Calculated properties

GaN, complex of boron substituting for gallium and indium substituting for gallium, charge 0, C1 symmetry, local vibrational mode: the 2nd highest of 7 found about its light atoms by HSE06 at r2SCAN's lattice (remark: the defect has a further local mode, which wasn't calculated; may lie within the host's longitudinal optical band) => harmonic vibrational frequency 776 1/cm
Ge, vanadium interstitial, most stable configuration of each charge state by r2SCAN => (+2/+1) defect level above the top of the valence band 0.19 eV, pressure derivative of the (+2/+1) level position above the valence-band maximum -12 meV/GPa, pressure coefficient of EC − ε(+2/+1) 59 meV/GPa
Si₃Ti₅ [P6₃/mcm, hexagonal], chromium substituting for titanium, most stable of the symmetry-inequivalent sites by r2SCAN (remark: not checked against measurements) => defect formation energy of dissolved Cr, chemical potentials fixed by bulk Cr and bulk Ti 0.74 eV
amorphous In-Ga-Zn oxide (In:Ga:Zn = 1:2:1), O atom (bonded to 1 In and 2 Ga at 1.85 to 2.11 Å), defect-free, quenched sample 8 by LAK on r2SCAN geometries (remark: such values missed their lab check; a learned potential made the glass) => ¹⁷O NMR quadrupolar coupling parameter C_Q 4.58 MHz
β-Ga₂O₃, complex of calcium substituting for gallium and nitrogen substituting for oxygen, charge +3, spin 1/2, on the O site with 3 Ga at a mean 1.91 Å and the Ga site with 6 O at a mean 2.00 Å, about C1 symmetry, nucleus: Ga with 4 O at 1.77 to 2.02 Å, 2.6 Å from the atom with the most spin by DD-PBE0 on HSE06 geometries => nuclear quadrupole coupling constant (NQCC) of gallium-69 58.3 MHz, net unpaired spin inside the atomic Voronoi polyhedron 0.012 electrons
gas-phase addition Mo((CH3)3CN)2Cl2 + SiH4 → Mo((CH3)3CNH)((CH3)3CN)(SiH3)Cl2 by ωB97X-D3(BJ) => Hirshfeld charge at the Mo center of the product 0.61 e
Zn-doped AlAs (F-43m, 6.8×10²⁰ cm⁻³, 3.12% of Al sites substituted), neutral dopants in a periodic supercell, undoped r2SCAN lattice parameters, without SOC by TASK on r2SCAN geometries (remark: not checked against measurements) => shift of the valence band maximum on doping, referenced to the host atomic cores 0.123 eV, spectral weight PKm(k) of the valence band edge state 92 %, Zn share of the VB edge 3.5 %, dopant-induced CB edge shift (host-core reference) 0.069 eV, unfolded weight at the conduction band edge Ec 99 %, atom-projected weight of Zn at the conduction band edge EC 1.2 %
the gas-phase protolysis NbF5 + CH3CH2OH → Nb(CH3CH2O)F4 + HF by ωB97X-D3(BJ) => first reactant's reacting Nb–F bond length 1.87 angstrom, Mayer bond order (MBO) of the reactive Nb–F bond in the first reactant 0.93, Hirshfeld charge q_Nb in reactant 1 1.16 e, length of the reacting H–O bond in the second reactant 0.96 angstrom, H–O Mayer bond order in the second reactant (reacting bond) 0.98
GaInO₄Zn [R3m, rhombohedral], manganese substituting for zinc, modeled as ordered, 1 x 10^20 defects per cm^3 of charge +3 and 2 unpaired spins, ignoring phonon scattering by free carriers, mean over all directions by r2SCAN + T-matrix and Boltzmann transport (remark: this method missed its lab check on dopants that give free carriers; the defect's scattering is probably a little low; leaves out scattering by the defect's spin or reorientation; the real, disordered material conducts heat much less well) => κL (300 K, defect IFC perturbation only) 16.0 W/(m·K)
hexagonal La2O3 [P-3m1], N on O's site next to Si on La's site, charge 0, on the O site with 4 La at 2.37 to 2.45 Å by r2SCAN (remark: such values missed their lab check) => initial-state shift in O 1s core-electron binding energy (ΔCEBE) from its perfect-crystal value, for a single atom 4.3 Å from the defect center -0.35 eV
MoCl₄ + PH₃ → Mo(PH₂)Cl₃ + HCl (gas-phase protonolysis) by CCSD(T)//ωB97X-D3(BJ) (remark: the same calculation in ωB97M-V missed its lab check on activation energies; its basis overbinds saddles with such heavy atoms, so the barrier is probably too low) => 298 K activation enthalpy for the triplet channel measured from the separated-reactant asymptote 91.2 kJ mol⁻¹
aqueous reaction Si(OH)2(OSiH3)(CH2CH2CH2NH2) + H3PO4 → Si(OH)2(OP(O)(OH)2)(CH2CH2CH2NH2) + SiH3(OH), undissociated solutes at 1 mol L⁻¹ in pure water, no explicit solvent molecules by ωB97M-V/C-PCM//B3LYP-D4 (remark: checked against only a few measurements) => Gibbs free energy of reaction at 25 °C -33.9 kJ mol⁻¹
amorphous Nb2O5, reaction Nb-O + HF → Nb-F + H-O of one molecule with one Nb-O bond, at one 2 Å bond picked as typical, with the attacked Nb bonded to 6 O, and the leaving O to 2 Nb at an angle of 163° to the bond, in the product by r2SCAN+rVV10 (remark: a learned potential made the glass; other bonds change too; the attacked bond doesn't fully break) => QTAIM charge of the attacked Nb center 2.86 e, q_Bader(leaving O) -1.25 e, atoms-in-molecules (AIM) net charge of the molecule's fluorine -0.74 e, Bader effective charge of the H atom that undergoes transfer 0.62 e
a-SiO₂, 1.4 free OH per square nanometre, ligand transfer O* + BF3 → O-BF2* + F*, which hands F to a top Si atom (originally bonded to 4 O), cell area 1.45 nm² by r2SCAN+rVV10 (remark: one patch of a glass that a learned potential made; the site is in a strained three-membered ring; the surface is metastable, as it has a lower form) => F-Si separation at the saddle point (bond formed in the reaction) 1.90 angstrom, B-O separation at the saddle point (bond formed in the reaction) 1.49 angstrom, boron-fluorine distance in the transition-state geometry, for the bond that breaks 1.53 angstrom, lower bound on the barrier's imaginary frequency along the reaction coordinate at the transition state 108 1/cm
CC(O)CHC(CF₂)O* → CCCHC(CF₂)O* + O* on Al/Cu-terminated θ-CuAl₂(101) by RPBE//rev-vdW-DF2 => transition-state energy relative to the adsorbed reactant 0.67 eV
amorphous In-Ga mixed oxide with a molar In-to-Ga ratio of 1:2, O atom (neighbours Ga at 1.86 Å (which has 4 O), Ga at 1.87 Å (4 O), In at 2.29 Å (5 O)), quenched structure 5, no defects, broadening of 1 eV, energy axis shifted so the ZnO peak matches experiment by r2SCAN with a full core hole (remark: such values missed their lab check; a learned potential made the glass) => O K-edge XANES onset energy at σ = 0.25 Mb 531.98 eV, intensity-weighted mean energy of the O K-edge absorption (528–548 eV) 538.55 eV, O K-edge XANES peak energy (peak 1 of 3) 533.6 eV, O K-edge XAS peak position (peak 2 of 3) 537.1 eV, hν at O K-edge XAS peak 3 of 3 540.0 eV
the gas-phase oxidative addition Ir(CH2CHCH2)(CO)2 + SiH4 → IrH(CH2CHCH2)(SiH3)(CO)2 by ωB97M-V//ωB97X-D3(BJ) => transmission coefficient κ (Eckart tunneling, highest TS, 100 °C) 0.97, transmission coefficient κ (Eckart tunneling, highest TS, 200 °C) 0.98, transmission coefficient κ (Eckart tunneling, highest TS, 300 °C) 0.98, transmission coefficient κ (Eckart tunneling, highest TS, 400 °C) 0.98
antipolar orthorhombic (Pbca) Hf0.5Zr0.5O2 with Sr on 3.12% of the cation sites and compensating vacancies on 1.56% of the O sites, clamped to the polar phase's (001) plane at -3% biaxial strain, in its own lowest orientation, one quasi-random Zr16Hf15SrO63 cell by r2SCAN (remark: not checked against measurements) => energy above the polar Pca2_1 film -83.4 meV per formula unit
gaseous TaH3F2 by ωB97X-D3(BJ) => dipole moment μ 1.31 D
Zn diffusion along the Σ3(112)[11̄0] symmetric tilt GB in fcc Rh by RPBE (remark: the same calculation in r2SCAN missed its lab check) => diffusion activation energy along [11̄0], including any defect formation 2.20 eV, diffusion activation energy along [111̄], including any defect formation 2.22 eV
dimerized Si₀.₅Ge₀.₅(100)-(2×1) with all dimer atoms singly capped by chlorine, etch step Cl2(g) → Cl (held as an anion, near the surface but with no covalent bond to it) + Cl (on a further Ge and a further Si), with the surface's Ge-Si parted (the first reaction of Cl2 near the Si-Ge back bond of (*Ge)2(*GeCl)SiCl), near the site: one Ge that starts bonded to Si at 2.38, Ge at 2.44, Ge at 2.44 and Ge at 2.45 Å, 1.22 nm² cell by r2SCAN+rVV10 (remark: one random arrangement of the alloy) => Δμz per cell (TS − initial surface, z pointing out of the surface) -0.05 e Å, Hirshfeld atomic charge q(Ge) of the reacting atom at the TS -0.01 e, Hirshfeld atomic charge q(Si) of the reacting atom at the TS 0.11 e, outward dipole moment of the cell with the products adsorbed, relative to the unreacted surface -0.63 e Å
InP, indium on the phosphorus site, charge -1, spin 1/2, about Cs symmetry, nucleus: In with 3 P at 2.58 Å and 1 In at 2.63 Å, 2.63 Å from the atom with the most spin by r2SCAN on HSE06 geometries (remark: the isotropic part lacks core polarization; in a test radical the isotropic part was over 25% off the all-electron value) => ¹¹⁵In isotropic hyperfine constant -110 MHz, axial hyperfine parameter b for indium-115 (with A∥ = a + 2b) -1.41 MHz
amorphous In-Zn mixed oxide with a molar In-to-Zn ratio of 1:2, O atom (bonded to 3 In; 2.98 Å from the defect) at an O vacancy holding one H (charge +1; as H on metal; the missing O was bonded to 2 In and 2 Zn; nearest metals Zn at 1.9 Å, In at 2.3 Å, Zn at 2.6 Å, In at 2.7 Å and Zn at 3.1 Å) by HSE06 on r2SCAN geometries (remark: such values missed their lab check; a learned potential made the glass) => ¹⁷O NMR quadrupolar coupling parameter C_Q 4.89 MHz
amorphous In-Ga mixed oxide with a molar In-to-Ga ratio of 2:1, O atom (bonded to 3 In at 2.05 to 2.13 Å), sample 4, generated by quenching, no defect introduced by r2SCAN with semicore states (remark: such values missed their lab check; a learned potential made the glass) => ¹⁷O NMR quadrupolar coupling parameter C_Q 4.97 MHz
the reaction CH2CHCH* → CHCHCH* + H* on Si-terminated Mo5Si3(110) by RPBE//rev-vdW-DF2 => transition-state energy relative to the adsorbed reactant 0.82 eV
interstitial hydrogen in amorphous indium gallium oxide (In:Ga = 1:5) by DD-PBE0 (remark: a learned potential made the glass; the activation energy is too high, to judge by measurements) => standard deviation over samples of the long-range migration barrier from the deepest site, charge +1 0.12 eV
Re substituted at the Ru position in non-crystalline Ru₅₀Zr₅₀, averaged over sites by r2SCAN (remark: not checked against measurements; a learned potential made the glass; sites were chosen for an easy hop of the host's atom) => Eb(solute–V_Ru), neighbouring pair, positive for attraction 0.00 eV, ΔE‡ for the hop into a neighboring Ru vacancy 1.26 eV
bare (101) surface of anatase TiO₂, surface O atom (bonded to 2 Ti, and to Si of the adsorbate; 0.2 Å above the adsorbate-free surface's top heavy atom) beside reacted SiHCl3 (split into Cl2HSi (on O and Ti) and Cl (on Ti)), adsorbed at an areal density of 0.86/nm² by r2SCAN ΔSCF on r2SCAN+rVV10 geometries (remark: its lab check passed, but had no case like this; other products may be lower) => binding energy Eb of the oxygen 1s level with respect to the vacuum level of the surface without adsorbates (calibrated to one measured line) 536.86 eV, ΔEB(O 1s) relative to the substrate line 1.28 eV, initial-state component of the O 1s binding energy shift with respect to the substrate line 0.31 eV, final-state contribution to the O 1s core-level shift relative to the substrate peak 0.97 eV
amorphous In-Zn mixed oxide with a molar In-to-Zn ratio of 5:1, In atom (bonded to 5 O; to 4 O without the defect; 3.81 Å from the defect) at an O vacancy (charge +2; the missing O was bonded to 4 In; nearest metals In at 1.8 Å, In at 2.4 Å, In at 2.9 Å, In at 3.0 Å and Zn at 3.2 Å) by LAK on r2SCAN geometries (remark: such values missed their lab check, which had only other elements; a learned potential made the glass) => ¹¹⁵In NQCC (C_Q) 234 MHz
shorted FeCAP made of (001)-oriented Pca21 ZrO₂ and Mo(110) electrodes, 8 cation planes thick, bcc Mo strained to fit the film, abrupt single-domain model, polarization counted from cubic fluorite, with 1/2 O removed and 1/2 N added for each outermost cation at its top interface, at the top electrode by TASK on r2SCAN+rVV10 geometries (remark: the same calculation in r2SCAN+rVV10 missed its lab check; includes any change in the interface's bonding) => change in electron Schottky barrier height on polarization reversal (P away from minus toward the electrode) 0.82 eV
fivefold site of ScF₃(100), ligand transfer F* + AlCl2(CH3) → Cl* + AlFCl(CH3), which hands Cl to a top Sc atom (originally bonded to 5 F), cell area 1.62 nm² by r2SCAN+rVV10 (remark: this method missed its lab check on barriers; no saddle was found) => E(TS) − E(adsorbed state) 2.81 eV
SiTi [Pnma, orthorhombic], iridium diffusion via vacancies, on the Ti site, paired with a V_Ti, axes b < c < a, rich limits from the pure elements or spontaneous vacancy formation, competing phases ignored by RPBE on r2SCAN geometries (remark: the same calculation in r2SCAN missed its lab check; diffusion in real samples may be far faster) => activation energy for diffusion including vacancy formation in the titanium-rich limit 5.66 eV, activation energy for diffusion including vacancy formation in the silicon-rich limit 4.18 eV